| compound | space group | method | volume [Å³ per atom] |
|---|---|---|---|
| NbPt | No. 62 | HSE06 hybrid DFT | 16 |